Ag on Mg's site in MgO in Fm-3m (charge +2, spin 1/2, about D4h symmetry, nucleus: Ag with 6 O at 2.02 to 2.17 Å, part of the defect and with the most spin) was studied in DFT-HSE06 (remark: transition-metal guests' couplings missed their lab check; the orbital term is left out, and may be large), where its silver-107 anisotropic hyperfine interaction parameter b (with A∥ = a + 2b) equals -22.8 MHz.
Within r2SCAN on HSE06 geometries, silver on the germanium site (Ag_Ge) in rutile GeO2 in No. 136 (charge 0, spin 1/2, about D2h symmetry, nucleus: Ag with 6 O at 1.96 to 2.05 Å, part of the defect and with the most spin) (remark: transition-metal guests' couplings missed their lab check; the orbital term is left out, and may be large) is found to have a silver-107 anisotropic hyperfine interaction parameter b (with A∥ = a + 2b) of -26.8 MHz.